Simulation summary

K3Ca(PO4)2 [C2/m]
functional: DFT-HSE06
sizes of the largest moments within atomic spheres (O): 0.33 μB

K2AgFeCl6 [P21/c]
functional: DFT-HSE06
sizes of the largest moments within atomic spheres (Fe): 4.10 μB